r2SCAN+rVV10 predicts that a single Re adatom on 1L-MoTe2 (remark: this method missed its lab check on metal adatoms; the adatom is metastable, as it's lower once it enters or rearranges the surface) has a ΔE_ads from the free atom (negative = exothermic) of -1.460 eV.

optB88-vdW//rev-vdW-DF2 gives the dissociation of adsorbed CH3CH2I into adsorbed CH2CH2I and H on Br-precovered Mo(110) (5.3 Br atoms per nm²) (lateral cell area: 1.12 nm²) (remark: the same calculation in rev-vdW-DF2 missed its lab check on clean surfaces' barriers; the layer rearranges into a higher form than its reference, and a lower one may exist; an adsorbed state may be short-lived; the saddle is mainly another motion than the bond's breaking; further bonds break past the saddle) a reverse activation barrier from the separately adsorbed products of 0.09 eV.

r2SCAN on HSE06 geometries predicts that a fluorine–scandium defect pair (F(i)–Sc(Si)) in 4H-SiC (4H polytype, charge +1, spin 1/2, on the quasi-cubic site of Si, about Cs symmetry, nucleus: Sc with 1 F at 1.88 Å, 4 C at 2.06 to 2.20 Å and 3 Si at 2.60 Å, part of the defect, 2.17 Å from the atom with the most spin) has an atomic spin population (Voronoi partitioning) of 0.092 electrons.

HSE06 ΔSCF on r2SCAN+rVV10 geometries gives a Cl atom (bonded to 2 Zr of the surface) of reacted WCl6 (split into Cl5W (on O and Zr) and Cl (on Zr)) on clean m-ZrO2(-111) (areal coverage of 0.75 per square nanometer) (remark: its lab check passed, but had no case like this; other products may be lower) a Cl 2p3/2 BE (vs. E_vac of the adsorbate-free surface, one-point calibration to experiment) of 203.08 eV.

PBEsol on HSE06 geometries predicts that a vacancy–beryllium defect pair (V(As)–Be(Ga)) in zinc-blende GaAs (F-43m, #216) (charge -1, spin 1/2, about Cs symmetry, nucleus: As with 4 Ga at 2.44 to 2.52 Å, 5.95 Å from the atom with the most spin, mean of 2 alike) (remark: this charge is never the stable one) has a ⁷⁵As nuclear quadrupole coupling constant of 26.7 MHz and an atomic spin population (Voronoi partitioning) of 0.025 electrons.

r2SCAN meta-GGA predicts that cubic ZnS (F-43m) with Al on 1.56% of the Zn sites (4.0×10²⁰ cm⁻³) (periodic array of neutral dopants, at the undoped r2SCAN lattice, no spin-orbit coupling) (remark: not checked against measurements) has a ratio of free-electron concentration to dopant concentration of 1.

r2SCAN + Landauer transport predicts that Cl occupying Al sites at a symmetric tilt boundary in CsCl-type RuAl (Σ = 5, boundary plane (210), tilt axis [001]) (0.84 solute atoms/nm²) (remark: this method missed its lab check on pure metals' clean boundaries; may not be converged) has a solute-induced increase in specific grain boundary resistance of -0.020 fΩ m², a RA of 1.78 fΩ m², an average electron reflection coefficient of 70.4 % and an areal Landauer conductance of 0.3949 ×10¹⁵ S/m².

HSE06 on r2SCAN geometries predicts that a Ga atom (bonded to 4 O; 2.93 Å from the defect) at an O vacancy holding two H (charge 0; as two H on metals; the missing O was bonded to 4 In; nearest metals In at 2.2 Å, In at 2.2 Å, In at 2.3 Å, In at 2.4 Å and Ga at 3.7 Å) in amorphous In-Ga oxide (In:Ga = 2:1) (remark: such values missed their lab check; a learned potential made the glass) has a ⁷¹Ga quadrupole coupling C_Q (eQV_zz/h) of 21.8 MHz.